According to rev-vdW-DF2//r2SCAN+rVV10, the etch step (*O)SiF3 + HF(g) + HF(g) → *OH + HF(g) + SiF4(g) (HF breaking the last Si-O back bond, with a second HF as the proton's relay; once the site has reacted with 1 HF) on α-quartz SiO2(0001) with a geminal silanol density of 9.7 × 10^14 OH/cm² (A = 1.44 nm² per surface cell) (remark: r2SCAN+rVV10 missed its lab check on barriers; a higher saddle may lie on the way; other bonds change too; the saddle covers only a later part of the step; the saddle covers only part of the step) has a reverse barrier from an intermediate of 0.51 eV.
At the ωB97M-V//r2SCAN+rVV10 level, the reaction O-H* + Ti(NMe2)4 → O-Ti(NMe2)3* + HNMe2 (first ligand exchange) on AlN(10-10) passivated with OH on Al and H on N, one on each top-layer atom (lateral cell area of 0.93 nm²) (remark: r2SCAN+rVV10 missed its lab check on barriers; a lower path may exist; other bonds change too) shows a barrier for the back reaction of the adsorbed products of 0.69 eV.